DFT results

cubic CdS(110)/tetragonal AgInSe2(110) heterointerface by r²SCAN+rVV10 with dielectric-dependent hybrid r²SCAN band edges (remark: not checked against measurements) -> valence band lineup (CdS measured from AgInSe2) -1.14 eV, conduction band lineup (CdS measured from AgInSe2) 0.41 eV
TaN(10-10) (P-6m2) on top of cubic VN(100) by r²SCAN+rVV10 -> ideal work of separation 3.17 J/m2, shortest interfacial contact distance 2.05 Å, Φ(TaN) − Φ(VN) 1.70 eV
rhombohedral NiS(11-20) on top of tetragonal Ni3P(110) by r²SCAN+rVV10 -> ideal work of separation 1.94 J/m2, shortest interfacial contact distance 2.11 Å, Φ(NiS) − Φ(Ni3P) 0.73 eV
Zr(0001)/Ti-terminated Ti5Si3(0001) (Mn5Si3 structure) interface by r²SCAN+rVV10 -> metal–substrate distance 1.53 Å
Pm-3m ZrRu(110) on R-3m YOF(0001) by r²SCAN+rVV10 with HSE06 band edges (remark: this method failed a lab check: a barrier's change between two metals on one substrate) -> Schottky barrier Φn 2.33 eV, Schottky barrier Φp 4.33 eV
PtZn/ZnSe(110) contact by r2SCAN -> interface energy E_int 1.38 J/m2
Ir(111) on TiO2-ended SrTiO3(001) (cubic perovskite structure) by r²SCAN+rVV10 (remark: this method failed a lab check: a work of adhesion's change between two substrates) -> ideal work of separation 1.52 J/m2, adhesion work (no more than twice the surface energy of the metal) 1.52 J/m2, Young's contact angle 118 °
AgSbO3/KNbO3 on SrTiO3(001) by a dielectric-dependent hybrid + SOC (remark: this method failed a lab check: barrier for electrons) -> conduction band lineup (KNbO3 measured from AgSbO3) 1.354 eV
Ge→In substitution at the NiGe(001)/Ge(001) junction interface, 1.03×10¹⁴/cm² by r2SCAN (remark: the Fermi level reaches a band edge; an idealized interface; this method failed its lab check) -> electron Schottky barrier height 0.39 eV, ΦBp -0.04 eV
defect chalcopyrite ZnIn2Se4(100) on top of tetragonal CaHI(001) by r²SCAN+rVV10 -> ideal work of separation 0.16 J/m2, shortest interfacial contact distance 3.81 Å, interfacial dipole 0.00 eV
cubic CdSe(110) on top of rhombohedral RbTbS2(10-14) by r²SCAN+rVV10 -> ideal work of separation 0.52 J/m2, shortest interfacial contact distance 2.58 Å, interfacial dipole 1.09 eV
largely disordered BaLu on amorphous Al2O3 with 7 O/nm² between them by r2SCAN (remark: a learned potential made the glass) -> vacuum WF of the gate electrode with the dielectric removed 2.752 eV